subsurface interstitial H under the Cu(111) surface, 2.0 H atoms/nm², most stable site 2.15 to 4.3 Å deep by RPBE on rescaled rev-vdW-DF2 geometries (remark: the same calculation in rev-vdW-DF2 missed its lab check on pure metals) -> absorption energy (H taken from gaseous ½ H2, negative if exothermic) 0.60 eV, energy relative to H on the surface 0.67 eV
subsurface nitrogen occupying an interstitial position in Ru(10$\bar{1}$0), 1.4 × 10¹⁴ N atoms/cm², most stable position in the 2.15–4.3 Å depth range by r2SCAN+rVV10 on rescaled rev-vdW-DF2 geometries (remark: the same calculation in rev-vdW-DF2 missed its lab check on pure metals) -> absorption energy (N taken from gaseous NH3 minus 3/2 H2, negative if exothermic) 2.85 eV, energy relative to N on the surface 2.65 eV
interstitial C atom beneath the NiSi$_{2}$(111) surface with Si termination, 2.0 × 10¹⁴ C atoms/cm², most stable position in the 2.58–5.16 Å depth range by rev-vdW-DF2 (remark: this method missed its lab check on pure metals; a whole plane shifted sideways, so it may depend on the slab's size) -> absorption energy (C taken from gaseous CH4 minus 2 H2, negative if exothermic) 4.22 eV, energy relative to C on the surface 0.90 eV
subsurface boron occupying an interstitial position in Rh(111), 1.8 × 10¹⁴ B atoms/cm², most stable position in the 2.15–4.3 Å depth range by rev-vdW-DF2 (remark: this method missed its lab check on pure metals) -> absorption energy (B taken from gaseous BH3 minus 3/2 H2, negative if exothermic) -1.18 eV, energy relative to B on the surface 0.13 eV
sulfur interstitial in the subsurface region of θ-CuAl$_{2}$(001) (Al-terminated), 1.4 × 10¹⁴ S atoms/cm², most stable position in the 2.15–5 Å depth range by BEEF-vdW on rescaled rev-vdW-DF2 geometries (remark: the same calculation in rev-vdW-DF2 missed its lab check on pure metals) -> absorption energy (S taken from gaseous H2S minus H2, negative if exothermic) 0.95 eV, energy relative to S on the surface 3.14 eV
interstitial fluorine in the subsurface region of stepped Mo(321), 1.8 × 10¹⁴ F atoms/cm², most stable position in the 2.15–4.3 Å depth range by rev-vdW-DF2 (remark: this method missed its lab check on pure metals) -> absorption energy (F taken from gaseous HF minus ½ H2, negative if exothermic) 3.98 eV, energy relative to F on the surface 5.94 eV
subsurface interstitial C under the Ir(100) surface, 1.7 C atoms/nm², most stable site up to 2.15 Å deep by rev-vdW-DF2 (remark: this method missed its lab check on pure metals; the real surface reconstructs, unlike this one) -> absorption energy (C taken from gaseous CH4 minus 2 H2, negative if exothermic) 3.43 eV, energy relative to C on the surface 2.53 eV
subsurface interstitial N under the Si-terminated hexagonal MoSi2(10-11) surface, 1.4 × 10¹⁴ N atoms/cm², most stable position in the 2.15–4.3 Å depth range by rev-vdW-DF2 (remark: this method missed its lab check on pure metals) -> absorption energy (N taken from gaseous NH3 minus 3/2 H2, negative if exothermic) 2.67 eV, energy relative to N on the surface 2.34 eV